| formula | case | method | remark | result |
|---|---|---|---|---|
| the gas-phase reaction In(OEt)3 + NH3 → In(NH2)(OEt)2 + EtOH | - | PBE0-D3(BJ) | not checked against measurements; the saddle lies below the separated products; the reactants first form a complex; the barrier from the reactants' complex may be much higher | activation enthalpy at 298 K (one step, from separated reactants) -47.3 kJ/mol; activation entropy at 298 K and 1 bar (one step, from separated reactants) -162 J/(mol K) |
| the gas-phase reaction NbH5 + NH3 → NbH4(NH2) + H2 | - | PBE0-D3(BJ)//ωB97M-V | not checked against measurements; the reactants first form a complex; the barrier from the reactants' complex may be much higher | activation enthalpy at 298 K (one step, from separated reactants) -61.4 kJ/mol |
| gas-phase reaction NH3 + cyclo[OSiH2OSiH2OSiH2] → NH2SiH2OSiH2OSiH2OH | second reactant: a molecular model of a siloxane ring of three Si; surface modeled: silica | CCSD(T)//ωB97X-D3(BJ) | not checked against measurements | activation enthalpy at 298 K (from separated reactants, singlet path) 120.2 kJ/mol |
| the gas-phase reaction Si(OtBu)4 → Si(OH)(OtBu)3 + Me2C=CH2 | - | ωB97M-V//PBE0-D3(BJ) | not checked against measurements | activation enthalpy at 298 K (one step) 231.7 kJ/mol; Gibbs energy of activation at 298 K and 1 bar (one step) 224 kJ/mol; Gibbs energy of activation at 500 K and 1 bar (one step) 220 kJ/mol; Gibbs energy of activation at 700 K and 1 bar (one step) 215 kJ/mol |
| bimolecular gas-phase abstraction step SiCl3 + MoO2Cl2 → SiCl4 + MoO2Cl | - | r2SCAN-D4//ωB97X-D3(BJ) | the same calculation in ωB97M-V missed its lab check on activation energies | activation enthalpy at 298 K (from separated reactants, doublet path) -0.9 kJ/mol |
| gas-phase reaction SiF2(CH3)2 → SiF2CH2 + CH4 | - | r2SCAN+rVV10//PBE0-D3(BJ) | the same calculation in ωB97M-V missed its lab check on main-group barriers | activation enthalpy at 298 K (one step) 366.0 kJ/mol |
| gas-phase reaction MoO2(acac)2 → MoO2(CH3C(O)CHC(CH2)O) + Hacac | Hacac: acetylacetone (enol), acac: acetylacetonate | ωB97M-V//PBE0-D3(BJ) | this method missed its lab check on main-group barriers; the saddle lies below the separated products | activation enthalpy at 298 K (one step) 174.0 kJ/mol |
| homogeneous gas reaction BBr3 + H → BBr2 + HBr (abstraction by H) | - | PBE0-D3(BJ)//ωB97X-D3(BJ) | the same calculation in ωB97M-V missed its lab check on activation energies; the saddle lies below the separated products | activation enthalpy at 298 K (from separated reactants, doublet path) 51.0 kJ/mol |
| gas-phase oxidative addition Pt(CH3)2(cod) + HCl → PtH(CH3)2(cod)Cl | cod: 1,5-cyclooctadiene | PBE0-D3(BJ)//ωB97X-D3(BJ) | the same calculation in ωB97M-V missed its lab check on activation energies | activation enthalpy at 298 K (from separated reactants, singlet path) 92.9 kJ/mol |
| gas-phase protolysis Ru(dmpd)2 + HCOOH → Ru(HCOO)(dmpd) + Hdmpd | Hdmpd: 2,4-dimethyl-1,3-pentadiene, dmpd: 2,4-dimethylpentadienyl | PBE0-D3(BJ)//ωB97X-D3(BJ) | the same calculation in ωB97M-V missed its lab check on activation energies; the saddle lies below the separated products; part of the path wasn't followed, so the barrier may be higher | activation enthalpy at 298 K (from separated reactants, singlet path) 32.8 kJ/mol |
| gas-phase reaction HfCpCl3 + Si(NH2)4 → Hf(NHSi(NH2)3)Cl3 + CpH | second reactant: a molecular model of an amino group; surface modeled: silicon nitride | ωB97M-V//ωB97X-D3(BJ) | not checked against measurements; another of the model's groups binds in the highest saddle, which may lie too low | activation enthalpy at 298 K (from separated reactants, singlet path) 51.5 kJ/mol |
| gas-phase reaction P(OMe)3 + NH3 → P(NH2)(OMe)2 + MeOH | - | ωB97M(2)//PBE0-D3(BJ) | not checked against measurements; the barrier from the reactants' complex may be much higher | activation enthalpy at 298 K (one step, from separated reactants) 196.8 kJ/mol |
| the gas-phase reaction BBr3 + NH3 → BBr2(NH2) + HBr | - | ωB97M(2)//PBE0-D3(BJ) | not checked against measurements; the barrier from the reactants' complex may be much higher | activation enthalpy at 298 K (one step, from separated reactants) 3.4 kJ/mol |
| SiH2Cl2 + (CH3)2NNH2 → SiHCl2NHN(CH3)2 + H2 (gas-phase protonolysis) | - | PBE0-D3(BJ)//ωB97X-D3(BJ) | the same calculation in ωB97M-V missed its lab check on activation energies | activation enthalpy at 298 K (from separated reactants, singlet path) 123.5 kJ/mol |
| the gas-phase reaction GeH3(NEtMe) → GeH3(NHMe) + C2H4 | - | ωB97M-V//PBE0-D3(BJ) | not checked against measurements | activation enthalpy at 298 K (one step) 268.2 kJ/mol; Gibbs energy of activation at 298 K and 1 bar (one step) 269 kJ/mol; Gibbs energy of activation at 500 K and 1 bar (one step) 270 kJ/mol; Gibbs energy of activation at 700 K and 1 bar (one step) 270 kJ/mol |
| gas-phase reaction Cu(dmap)2 + H2O → Cu(OH)(dmap) + Hdmap | dmap: 1-dimethylamino-2-propoxo | ωB97M-V//PBE0-D3(BJ) | not checked against measurements; the saddle lies below the separated products; the barrier from the reactants' complex may be much higher | activation enthalpy at 298 K (one step, from separated reactants) 1.5 kJ/mol; Gibbs energy of activation at 298 K and 1 bar (one step, from separated reactants) 49 kJ/mol; Gibbs energy of activation at 500 K and 1 bar (one step, from separated reactants) 82 kJ/mol; Gibbs energy of activation at 700 K and 1 bar (one step, from separated reactants) 114 kJ/mol |
| gas-phase reaction Ru(dmbd)(CO)2 + Si(NH2)4 → RuH(NHSi(NH2)3)(dmbd)(CO)2 | second reactant: a molecular model of an amino group; surface modeled: silicon nitride; dmbd: 2,3-dimethylbutadiene | PBE0-D3(BJ)//ωB97X-D3(BJ) | not checked against measurements; part of the path wasn't followed, so the barrier may be higher | activation enthalpy at 298 K (from separated reactants, singlet path) 76.5 kJ/mol |
| gas-phase reaction cyclo[C(CH3)(SiCl3)CHCHCHCH] → cyclo[C(CH2)CHCHCHCH] + SiHCl3 | - | ωB97M(2)//PBE0-D3(BJ) | the same calculation in ωB97M-V missed its lab check on main-group barriers | activation enthalpy at 298 K (one step) 346.2 kJ/mol |
| gas-phase reaction SnH3(tBu) → SnH2 + isobutane | - | CCSD(T)//PBE0-D3(BJ) | not checked against measurements | activation enthalpy at 298 K (one step) 205.3 kJ/mol |
| gas-phase reaction SeH(NEtMe) → Se + HNEtMe | - | ωB97M(2)//PBE0-D3(BJ) | not checked against measurements; the products need a change of spin | activation enthalpy at 298 K (one step) 138.4 kJ/mol |
| the gas-phase reaction InH2(OEt) → InH2(OH) + C2H4 | - | r2SCAN-D4//PBE0-D3(BJ) | not checked against measurements | activation enthalpy at 298 K (one step) 235.9 kJ/mol |
| gas-phase reaction SnMe(NMe2)3 + NH3 → SnMe(NH2)(NMe2)2 + HNMe2 | - | r2SCAN-D4//PBE0-D3(BJ) | not checked against measurements; the barrier from the reactants' complex may be much higher | activation enthalpy at 298 K (one step, from separated reactants) 28.6 kJ/mol |
| gas-phase reaction Bi(OiPr)3 → BiH(OiPr)2 + Me2CO | - | ωB97M-V//PBE0-D3(BJ) | not checked against measurements | activation enthalpy at 298 K (one step) 153.4 kJ/mol; Gibbs energy of activation at 298 K and 1 bar (one step) 151 kJ/mol; Gibbs energy of activation at 500 K and 1 bar (one step) 149 kJ/mol; Gibbs energy of activation at 700 K and 1 bar (one step) 146 kJ/mol |
| gas-phase reaction GaH2(OMe) → GaH + MeOH | - | r2SCAN-D4//PBE0-D3(BJ) | not checked against measurements | activation enthalpy at 298 K (one step) 216.8 kJ/mol |
| the gas-phase reaction SiH3(NMe2) + NH3 → SiH2(NH2)(NMe2) + H2 | - | ωB97M-V//PBE0-D3(BJ) in PySCF | not checked against measurements; the barrier from the reactants' complex may be much higher | activation enthalpy at 298 K (one step, from separated reactants) 145.6 kJ/mol |
| gas-phase reaction RuCpEt(CO)2 + NH3 → RuCp(NH2)(CO)2 + C2H6 | - | r2SCAN-D4//PBE0-D3(BJ) | not checked against measurements; the barrier from the reactants' complex may be much higher | activation enthalpy at 298 K (one step, from separated reactants) 210.7 kJ/mol |
| gas-phase reaction Si3H8 → SiH3SiSiH3 + H2 | - | r2SCAN-D4//PBE0-D3(BJ) | the same calculation in ωB97M-V missed its lab check on main-group barriers; the saddle lies below the separated products | activation enthalpy at 298 K (one step) 188.5 kJ/mol |
| the gas-phase reaction SiBr4 + H2S → SiBr3(SH) + HBr | - | ωB97M(2)//PBE0-D3(BJ) | not checked against measurements; the barrier from the reactants' complex may be much higher | activation enthalpy at 298 K (one step, from separated reactants) 153.2 kJ/mol |
| gas-phase reaction Al(EtCp) → AlH + cyclo[C(CHCH3)CHCHCHCH] | - | CCSD(T)//PBE0-D3(BJ) | the same calculation in ωB97M-V missed its lab check on main-group barriers; the saddle lies below the separated products | activation enthalpy at 298 K (one step) 211.7 kJ/mol |
| bimolecular gas-phase exchange SiCl(CH3)3 + AlH3 → SiH(CH3)3 + AlH2Cl | - | PW6B95-D3(BJ)//ωB97X-D3(BJ) | not checked against measurements | activation enthalpy at 298 K (from separated reactants, singlet path) 1.3 kJ/mol |
| gas-phase reaction AsH2(NEt2) → AsH3 + EtN=CHMe | - | CCSD(T)//PBE0-D3(BJ) | not checked against measurements | activation enthalpy at 298 K (one step) 324.9 kJ/mol |
| gas-phase reaction GeH3(NMe2) → GeH2 + HNMe2 | - | ωB97M(2)//PBE0-D3(BJ) | not checked against measurements | activation enthalpy at 298 K (one step) 221.0 kJ/mol |